{"compound": "SrZrO3 crystallized in a perovskite lattice", "system": "orthorhombic Pnma film, (001) epitaxy, isotropic in-plane strain +3%", "method": "HSE06 on r2SCAN+rVV10 geometries", "remark": "not checked against measurements", "theoretical E_gap [eV]": 5.1}